[PET-OMAD-S (machine-learned potential)] Si₅C in P3m1, no. 156, nitrogen replacing carbon (N_C), 1-in-4 replacement: ΔE_sub = -0.9 eV
[r²SCAN] IrSbS in Pmn2₁, no. 31, selenium replacing sulfur (Se_S), 1-in-8 replacement (remark: doubtful: it includes the strain energy of another functional's geometry): ΔE_sub = 0.2 eV
[r²SCAN] ScInSiGeO₇ in P1, no. 1, nitrogen replacing oxygen (N_O) (site 2 of 7), 1-in-21 replacement (remark: doubtful: it includes the strain energy of another functional's geometry): ΔE_sub = 4.9 eV
[PET-OMat-S (machine-learned potential)] cubic BaZrO₃ in Pm3̄m, no. 221, strontium replacing barium (Sr_Ba), 1-in-8 replacement: ΔE_sub = 0.1 eV
[r²SCAN+rVV10] 2H-WS₂, niobium replacing tungsten (Nb_W), 1-in-8 replacement: ΔE_sub = -0.9 eV
[GGA-PBEsol] GaAlN₂ in Pmc2₁, no. 26, germanium replacing gallium (Ge_Ga), 1-in-8 replacement (remark: doubtful: it includes the strain energy of another functional's geometry): ΔE_sub = 2.4 eV
[PET-MAD-S 1.6 (machine-learned potential)] Nb₂GaC MAX phase, phosphorus replacing carbon (P_C), 1-in-8 replacement: ΔE_sub = 1.2 eV
[MACE-MPA-0 (machine-learned potential)] CoNi₂Al₃ in P3̄m1, no. 164, copper replacing cobalt (Cu_Co), 1-in-6 replacement: ΔE_sub = 0.6 eV
[PBE+D3(BJ)] TiPtSe₄ in P3̄m1, no. 164, antimony replacing platinum (Sb_Pt), 1-in-6 replacement: ΔE_sub = 0.9 eV
[PET-OMat-S (machine-learned potential)] SrPbNb2O6 in Fm-3m, Tl substituting for Pb, 1 in 4: ΔE_sub = -0.9 eV
[PET-OMat-S (machine-learned potential)] MgCu2-type YNi₂, cobalt replacing nickel (Co_Ni), 1-in-16 replacement: ΔE_sub = 0.4 eV
[LAK] cubic WO₃, fluorine replacing oxygen (F_O), 1-in-24 replacement (remark: doubtful: it includes the strain energy of another functional's geometry): ΔE_sub = -1.6 eV
[GGA-PBEsol] Ga₂AlAs₃ in P1, no. 1, germanium replacing aluminum (Ge_Al) (site 1 of 2), 1-in-4 replacement (remark: doubtful): ΔE_sub = 1.4 eV
[GGA-PBEsol] C11b WSi₂, niobium replacing tungsten (Nb_W), -0.5% (001) epitaxial strain, dopant fraction 1/9: ΔE_sub = -0.4 eV
[PET-MAD-S 1.6 (machine-learned potential)] Mg₂AsCl in P3m1, no. 156, silicon replacing arsenic (Si_As), (0001) biaxial strain ε∥ = -1.2% (ordered-cell indexing), 1 of 9 sublattice sites: ΔE_sub = 2.7 eV
[PET-OMAD-S (machine-learned potential)] SnGe₂SeTe₂ in P3m1, no. 156, sulfur replacing selenium (S_Se), 1-in-4 replacement: ΔE_sub = 0.0 eV
[GGA-PBE] cubic Laves phase TaCo₂, iron replacing cobalt (Fe_Co), 1-in-16 replacement: ΔE_sub = 0.0 eV
[MACE-MPA-0 (machine-learned potential)] NbSSe, P substituting for Se in a sheet, 1 in 12: ΔE_sub = 1.5 eV
[SevenNet-0 (machine-learned potential)] Zn6S5Se in P3m1, Cl substituting for S (site 3 of 5), 1 in 20: ΔE_sub = 0.1 eV
[r²SCAN] GeSb₂Te₄ in R3m, no. 160, sulfur replacing tellurium (S_Te) (next to 3 Sb), 1-in-16 replacement: ΔE_sub = 0.0 eV
[GGA-PBEsol] Ba₂HF₃ in R3m, no. 160, sulfur replacing fluorine (S_F) (site 3 of 3), 1-in-12 replacement: ΔE_sub = 5.8 eV
[GGA-PBE] stannite Cu₂ZnSnS₄, aluminum replacing tin (Al_Sn), 1-in-4 replacement: ΔE_sub = -1.7 eV
[MACE-MPA-0 (machine-learned potential)] Sn₂Si₃Ge₅ in Cm, no. 8, gallium replacing silicon (Ga_Si) (site 2 of 3), 1-in-9 replacement: ΔE_sub = -0.1 eV
[PBE+D3(BJ)] Mo₂SSe₃ in P3m1, no. 156, iodine replacing sulfur (I_S) (site 2 of 2), 1-in-6 replacement: ΔE_sub = 1.7 eV
[GGA-PBEsol] Mg₄ZnO₅ in R3̄m, no. 166, hydrogen replacing oxygen (H_O) (site 3 of 3), 1-in-20 replacement: ΔE_sub = 6.2 eV
[MACE-MPA-0+D3(BJ) (machine-learned potential)] ZrSnS₂Se₂ in P3m1, no. 156, gallium replacing tin (Ga_Sn), 1-in-4 replacement: ΔE_sub = 0.2 eV
[GGA-PBEsol] Sc2InGaO6 in R3, Si substituting for Ga, 1 in 4: ΔE_sub = -0.4 eV
[DFT-LDA] ferroelectric NaNO₂, carbon replacing oxygen (C_O), 1-in-16 replacement (remark: doubtful: it includes the strain energy of another functional's geometry): ΔE_sub = 3.7 eV
[PBE+D3(BJ)] TeSe in P3221, I substituting for Se, under +1.6% of biaxial strain in the (0001) plane, 1 in 12: ΔE_sub = 0.4 eV
[r²SCAN] YScIn₂N₄ in R3̄m, no. 166, magnesium replacing scandium (Mg_Sc), 1-in-4 replacement: ΔE_sub = 3.7 eV
[GGA-PBEsol] Cs2TiPS in P2/m, Se substituting for P, 1 in 5 (remark: doubtful: it includes the strain energy of another functional's geometry): ΔE_sub = -0.7 eV
[GGA-PBEsol] rock-salt SnTe in Fm-3m, P substituting for Te, 1 in 16: ΔE_sub = 0.9 eV